crystal & system & theory & remark & LTC at room temperature with the defect modelled solely by its mass difference ΔM [W m⁻¹ K⁻¹] \\
\hline
4H-SiC & lithium at the carbon position (Li_C), polytype 4H, site C(k), defect charge +3, Li relaxed off-site (akin to interstitial + adjacent vacancy), defect density 1e20 cm^-3, scattering by free carriers excluded, direction-averaged & PBEsol (partly with r2SCAN force constants) + T-matrix and Boltzmann transport & the same calculation in r2SCAN missed its lab check on dopants that give free carriers; from a small supercell, whose images affect the defect strongly & 420 \\